Computed values

| compound | case | functional | remark | median log10 gas permeability over 5 cells (mol·m⁻¹·s⁻¹·Pa⁻¹, dilute limit, 25 °C) |
|---|---|---|---|---|
| amorphous-phase SiO2 | one H2O molecule | transition-state theory on r2SCAN+rVV10 | this method missed its lab check on average over such films; a learned potential made the glass; may hold only below about 10^5 Pa; uncertain by an order of magnitude or more; a real film may be far more permeable; in some cells what the saddle joins is unconfirmed, or the barrier is only a lower bound for its path, or the gas only turns or shifts at the saddle, or one of the path's saddles is unconfirmed, so the barrier may be too low, or the top is approximate, as no saddle converged, or a lower path may be missing | -18.7 |